Simulation summary

When Zn_In in tetragonal ScAg2In4 [P4/mmm, no. 123] (sublattice concentration 1/16) is calculated with DFT (PBEsol), the substitution energy is 0.25 eV.

We ran DFT-LDA on the (110) surface of Mg8La [I4/mmm] (20.3 Å film) and found that its density of states within about 0.2 eV of the Fermi energy is 0.559 states/eV per atom.

When the (1 0 0) surface of orthorhombic ScTaCo2Bi2 [Pmn21, no. 31] (8.6-Å-thick slab) is calculated with r2SCAN+rVV10, the specific surface energy is 1.79 J/m2.

When C_Si^0 (site 1 of 3) in tetragonal Si6C5Ge [P-4m2, no. 115] (supercell of 48 atoms) is calculated with DFT (PBEsol) (remark: doubtful: the cells may differ in a second way, such as a distortion that only some of them made, so their differences needn't come from the stated change), the density of states within about 0.4 eV of the Fermi energy is 0.104 states/eV per atom.

When V_Al^0 (5-fold site) in tetragonal Ba2Au2Al6Si3 [I4mm, no. 107] (supercell of 26 atoms) is calculated with DFT (r2SCAN), the density of states within about 0.4 eV of the Fermi energy is 0.311 states/eV per atom.

When orthorhombic Nb2SnPb3 [Fdd2, no. 43] is calculated with DFT (r2SCAN), the computed energy gap is 0.00 eV.

When Pb_Mo in tetragonal ordered W0.8Mo0.2 [I4/m, no. 87] (sublattice concentration 1/5) is calculated with PET-MAD-S 1.6 (machine-learned potential), the substitution energy is 3.50 eV.

When the (1 0 0) surface of tetragonal Pt5Au4 [I4/mmm, no. 139] (8.5-Å-thick slab) is calculated with hybrid DFT (HSE06) (remark: doubtful: it includes the strain energy of another functional's geometry), the specific surface energy is 1.71 J/m2.

When Mo_Ti in beta′-TiCu4 (sublattice concentration 1/6) is calculated with r2SCAN+SOC (remark: doubtful: it includes the strain energy of another functional's geometry), the substitution energy is 2.14 eV.

We ran LDA+U on AuFeF6 [P-1] and found that its magnetic moment per atom is 0.62 μ_B/atom.

When monoclinic Sn3Bi6Sb2As [C2/m, no. 12] is calculated with DFT (r2SCAN), the density of states within about 0.4 eV of the Fermi energy is 0.520 states/eV per atom.

We ran hybrid DFT (HSE06) on Si_C (site 2 of 6) in rhombohedral Al4Hf2ZrC6 [R3m, no. 160] (sublattice concentration 1/24) (remark: doubtful: it includes the strain energy of another functional's geometry) and found that its substitution energy is 3.52 eV.

When a (100)-oriented slab of NbPt6Ni2 (~11 Å thick, indexed on the ordered crystal's axes, outermost Pt replaced by Pd) is calculated with optB88-vdW, the vacuum work function is 4.91 eV.

When Ba3Mg2 [P4/mmm] is calculated with DFT-LDA (remark: doubtful: it includes the strain energy of another functional's geometry), the formation enthalpy is -0.02 eV per atom.

When tetragonal TiIr4Zn2Ga [P4/mmm, no. 123] is calculated with SG4, the density of states within about 0.4 eV of the Fermi energy is 0.210 states/eV per atom.

When NbSn [Cmcm] is calculated with DFT (PBEsol), the volume per atom is 20.1 Å^3/atom.